Computed values

Crystal	Symmetry	System	Method	Magnetic moment of Mn (at the transition state) [μB]
Ti2CN	I41/amd	Mn migration by the vacancy mechanism, an ordered alloy, on Ti's site, paired with a vacancy of Ti	PBEsol on r2SCAN geometries	1.46